Calculated properties

| crystal | functional | result |
|---|---|---|
| gas-phase ligand-exchange reaction Mo(N(CH3)2)4 + AlH3 → MoH(N(CH3)2)3 + AlH2(N(CH3)2) | ωB97X-D3(BJ) | Mo-N distance (reacting bond in the first reactant) 1.93 Å; Mo-N Mayer bond order (reacting bond in the first reactant) 0.96; Hirshfeld charge on the Mo in the first reactant 0.64 e; Al-H distance (reacting bond in the second reactant) 1.59 Å; Al-H Mayer bond order (reacting bond in the second reactant) 0.95; Hirshfeld charge on the Al in the second reactant 0.49 e |
| gas-phase reaction of MoF5 with Al(N(CH3)2)3 giving Mo(N(CH3)2)F4 and Al(N(CH3)2)2F by ligand exchange | ωB97X-D3(BJ) | Mo-N distance (new bond in the first product) 1.86 Å; Mo-N Mayer bond order (new bond in the first product) 1.33; Hirshfeld charge on the Mo in the first product 0.96 e; Al-F distance (new bond in the second product) 1.66 Å; Al-F Mayer bond order (new bond in the second product) 1.05; Hirshfeld charge on the Al in the second product 0.64 e |